Simulation summary

Within HSE06, Ir3CuAl4 [#123] (cell parameters taken from Co3CuAl4) (remark: without LO-TO splitting) is found to have an ω_max(Γ) of 526 cm-1.
Within SOGGA, δ-AuSn [#194] (uniaxial strain ε = -0.5% along [11-20]) (remark: doubtful: the k-mesh, or the interpolation on it, may be too coarse; without LO-TO splitting) is found to have an ω_max(Γ) of 169 cm-1.
Within HISS, CdY2Ag [#123] (under biaxial strain of +2.4% in the (001) plane) (remark: without LO-TO splitting) is found to have an ω_max(Γ) of 150 cm-1.
MgCa2F6 [#162] (uniaxial strain ε = +1.5% along [0001]) was studied in GGA-PBEsol (remark: without LO-TO splitting), where its ω_max(Γ) equals 424 cm-1.